* amorphous phase of In-Ga-Zn-O with 2:1:2 cation stoichiometry, O atom (bonded to 2 In and 2 Zn at 1.94 to 2.23 Å), undefected host, quenched structure no. 4: r²SCAN with semicore states (remark: such values missed their lab check; a learned potential made the glass) ¹⁷O quadrupole coupling constant (C_Q) 1.63 MHz
* *AlHBr → *AlBr + *H on the Al/Sc-terminated Al3Sc(111) facet: harmonic transition-state theory on RPBE//rev-vdW-DF2 log10 of the forward rate constant in s⁻¹ at 200 °C 10.0, log10 of the forward rate constant in s⁻¹ at 300 °C 10.6, log10 of the forward rate constant in s⁻¹ at 400 °C 11.0, log10 of the reverse rate constant in s⁻¹ at 300 °C, per site at unit coverages 8.4
* near-interface oxygen vacancy in a-Al2O3/a-InGaZn4O7, within a-Al2O3, 3.0 Å beyond interface 1, first shell of 3 Al: HSE06 hybrid DFT (remark: one site in one model; one charge is only metastable; the defect moves or rebonds away from this site; includes a wider rearrangement of the stack; not converged with the cell's size; a lower structure may be missing; this method missed its lab check; includes rebonding) vertical defect level above the valence band edge of amorphous InGaZn4O7, charge state +1 to +2 0.76 eV, mass-weighted displacement ΔQ between charge states +2 and +1 16.0 amu^½ Å
* Pca2₁ HfO2 with 12.5% Y on cation sites, compensated by vacancies on 3.12% of O sites, unstressed, one Hf28Y4O62 SQS, +P to −P along the lowest unconstrained path located, 32 f.u. switched: r2SCAN meta-GGA (remark: not checked against measurements; its saddle is one of uniform reversal) polarization switching barrier 36.1 meV per formula unit
* the gas-phase dissociation Mo(CO)3(PF3) → Mo(CO)2(PF3) + CO: PBE0-D3(BJ)//ωB97X-D3(BJ) (remark: not checked against measurements) BDE(0 K) 1.70 eV
* amorphous InGaZnO4 of low density (5.53 g/cm³), Ga atom (bonded to 4 O; 3.97 Å from the defect) at an O vacancy holding one H (charge +1; as H on metal; the missing O was bonded to 3 In and 1 Ga; nearest metals Ga at 1.9 Å, In at 2.5 Å, In at 2.5 Å, In at 2.6 Å and Ga at 3.3 Å): r2SCAN meta-GGA (remark: such values missed their lab check; a learned potential made the glass) ⁷¹Ga C_Q 23.7 MHz, asymmetry parameter of the nuclear quadrupole interaction 0.89
* ordinary-density a-SiO2 constructed with a bond-switching algorithm, one Ne atom, lowest-energy solute site in one amorphous cell, centred 2.83 Å from the nearest atom of the solute-free host, minimum solute–host separation r(Ne–O) = 2.85 Å: rev-vdW-DF2 on r²SCAN+rVV10 geometries (remark: not checked against measurements; the glass is a bond-switching model) E(host + dissolved gas) − E(host) − E(free gas) -0.09 eV
* wurtzite ZnO with Mg on 50% of the cation sites, (0001) film at +1% biaxial strain, one quasi-random Zn24Mg24O48 cell, uniform polarization reversal through the layered hexagonal structure: DFT (PBEsol) (remark: the same calculation in r2SCAN+rVV10 missed its lab check; real films switch at far lower fields) intrinsic coercive field from max. dE/dP along the path, forward switching 16.4 MV/cm, theoretical intrinsic coercivity from the steepest slope of the polarization-reversal path, backward 16.4 MV/cm
* amorphous AlN, reaction Al-N + HCl → Al-Cl + H-N of one molecule with one Al-N bond, at one 1.92 Å bond picked as typical, with the attacked Al bonded to 4 N, and the leaving N to 4 Al at angles of 102°, 106° and 124° to the bond: PBE0-D3(BJ) on r²SCAN+rVV10 geometries (remark: the same calculation in r2SCAN+rVV10 missed its lab check on reaction energies; a learned potential made the glass; other bonds change too; the search is unsure in glasses with a metal; the molecule falls apart with no barrier) reaction energy relative to the gas-phase molecule and the pristine glass (negative = exothermic) 1.85 eV
* Pd diffusion along the Σ7 (321)[-111] symmetric tilt grain boundary in fcc Au: r2SCAN meta-GGA (remark: this method missed its lab check) Q along [-111] (formation + migration) 0.94 eV
* bare W(110) vs. a-SiO2 (4.1 OH/nm²), initial uptake of methoxo(methyl)bis(methylcyclopentadienyl)hafnium after the inhibitor acetylacetone (enol) (100 Pa; a full layer wherever it stays), partial pressure of the precursor: 10 Pa: transition-state theory on r²SCAN+rVV10 (no better than guessing on published processes) (remark: this method missed its lab check on sticking probabilities; first steps on ideal surfaces, not a film's selectivity; one patch of a glass that a learned potential made; the reference surface relaxed to a lower form; the slab has a lower form; this approach missed its lab check on selectivity; uptake on W(110) may be too high) log10 uptake rate on W(110) minus log10 uptake rate on SiO2 at 150 °C -17.7, log10 uptake rate on W(110) minus log10 uptake rate on SiO2 at 250 °C -15.2, log10 uptake rate on W(110) minus log10 uptake rate on SiO2 at 350 °C -12.8
* hydroxylated monoclinic ZrO2(-111) with 4.5 bridging OH nm⁻², reaction O-H* + MoO2Cl2 → O-MoO2Cl* + HCl at a full inhibitor layer of bis(dimethylamino)dimethylsilane (bound by SiMe2(NMe2)2 + H* → SiC4H12N* + C2H7N; 2.3 per nm²), less one molecule per cell,, lateral cell area: 1.33 nm²: optB88-vdW//r²SCAN+rVV10 (remark: not checked against measurements; from a constrained structure, not a true saddle; the true top may be higher) ΔE_TS (vs. separated reactants) -1.99 eV, activation energy E_a referenced to the adsorbed state 0.59 eV, ΔE_TS, inhibited minus uninhibited surface, each at its best site -0.12 eV
* bare Ru(0001) slab, Cl atom (bonded to W) of intact adsorbed WCl5, surface coverage 0.99 nm⁻²: r²SCAN on r²SCAN+rVV10 geometries (remark: at best metastable, as a reacted form is lower) Cl Bader charge (ground state) -0.54 e
* amorphous In-Ga-Zn oxide (In:Ga:Zn = 3:1:1), O atom (bonded to 3 In and 1 Zn; 3.53 Å from the defect) at an O vacancy holding one H (charge +1; as H on metal; the missing O was bonded to 3 In and 1 Ga; nearest metals Ga at 2.0 Å, In at 2.3 Å, In at 2.4 Å, In at 2.5 Å and In at 2.9 Å): r2SCAN meta-GGA (remark: such values missed their lab check; a learned potential made the glass) ¹⁷O quadrupole coupling constant (C_Q) 2.28 MHz, asymmetry parameter of the nuclear quadrupole interaction 0.88
* SiN(CH3)2* + H* → HN(CH3)2* + Si* on Mo5Si3 (110), Si-terminated surface: rev-vdW-DF2 (remark: this method missed its lab check; the saddle is only one stage's, and another may be higher; DFT didn't follow the whole path) transition-state energy relative to the separately adsorbed reactants 1.97 eV
* Al-doped HfO2/SiO2 on Si(001), Si atom (bonded to 4 Si at 2.33 to 2.37 Å; 1.8 Å into the Si from the Si/SiO2 interface at the channel's upper face) in a stack: HSE06 hybrid DFT (remark: one small model of the interface) IAO-derived net atomic charge q(Si) in the ground state -0.15 e
* Pd single atom on defective free-standing 1H-MoS2 monolayer with a four-atom vacancy (1 Mo + 3 neighbouring S) cut from the upper side: HSE06+rVV10 on r²SCAN+rVV10 geometries (remark: not checked against measurements; assumes that the spin changes freely; leaving the opening costs more) crossing barrier from the upper face to the lower face, with the landed adatom as initial state 0.68 eV, ΔE‡ for upward passage through the sheet, relative to the landing site on the lower face 0.04 eV
* cubic nickel disilicide (space group Fm-3m, #225), free-standing [110] nanowire (d = 0.47 nm), 5 atoms/cell, cell formula Ni2Si3: r2SCAN meta-GGA (remark: this method missed its lab check on elements' work functions; magnetic here, unlike the bulk, perhaps spuriously) Φ 4.58 eV
* Ti3AlC(001)/m-HfO2(001)/Ti3AlC(001) stack, added O atom (bonded to 6 Ti at 2.02 to 2.11 Å; 2.1 Å into the electrode from the electrode's outer plane) at O on C's site (2.1 Å into the electrode from the electrode's outer plane) in a stack: PBEsol ΔSCF on r²SCAN geometries (remark: atoms' shifts narrowly missed their lab check; one small model of the interface; the stack's own moments are left out; the shift's zero is unsure by a few tenths of an eV; includes this model's interface dipole) O 1s binding energy minus its mean over atoms 3 to 5.5 Å from the metal in monoclinic HfO2(001) without the defect 0.85 eV, initial-state contribution to the O 1s core-level shift relative to the average line 3 to 5.5 Å from the metal in defect-free monoclinic HfO2(001) 1.38 eV, O 1s ΔBE, final-state part (ref. mean line 3–5.5 Å from the metal in defect-free m-HfO2(001)) -0.53 eV
* amorphous phase of In-Ga-Zn-O with 2:3:1 cation stoichiometry, In atom (bonded to 5 O at 2.09 to 2.21 Å), undefected host, quenched structure no. 1: r2SCAN meta-GGA (remark: such values missed their lab check, which had only other elements; a learned potential made the glass) ¹¹⁵In nuclear quadrupole coupling constant (C_Q) 323 MHz, asymmetry parameter of the nuclear quadrupole interaction 0.30
* amorphous Si3N4 film surface with NH2 and NH site densities of 4.3 and 4.3 nm⁻², respectively, reaction N-H* + Ru(PhEt)(Et-chd) → N-Ru(Et-chd)(PhEt·H)* (Ru(PhEt)(Et-chd) = (1-ethyl-1,4-cyclohexadiene)(ethylbenzene)ruthenium), lateral cell area: 1.16 nm²: HSE06-D3(BJ)//r²SCAN+rVV10 (remark: r2SCAN+rVV10 missed its lab check on barriers; a lower path may exist; crowded by its periodic images; its edge-sharing tetrahedra may be unusually reactive; one patch of a glass that a learned potential made; the adsorbed and transition states count from slightly different forms of the surface; the reference surface relaxed to a lower form; the slab has a lower form) activation energy E_a referenced to the adsorbed state 2.13 eV
* gas-phase ion-pair formation e⁻ + Sn(O)Me → SnMe⁺ + O⁻ + e⁻: ωB97M-V//ωB97X-D3(BJ) (remark: not checked against measurements) minimum energy thermochemically required for the reaction at 0 K 8.86 eV
* SiHI(ads) → SiI(ads) + H(ads) on Si-terminated tetragonal MoSi2(112): rev-vdW-DF2 (remark: the surface itself rearranges) Si-H bond length in the transition state (breaking bond) 2.00 angstrom, TS imaginary mode frequency with a frozen slab (absolute value) 423 cm^-1, net QTAIM charge on the adsorbate in the transition state -0.32 e, ΔE_ZPE‡ for the forward reaction -0.06 eV
* wurtzite Al0.67Sc0.33N with Ca on 8.33% of the cation sites and Hf on 8.33% of the cation sites, stress-free, one quasi-random Al24Sc16Hf4Ca4N48 cell, single domain: DFT-LDA (remark: the same calculation in r2SCAN+rVV10 missed its lab check; functionals disagree widely) effective thin-film piezoelectric constant d33,f, clamped in plane, along c 43.58 pm/V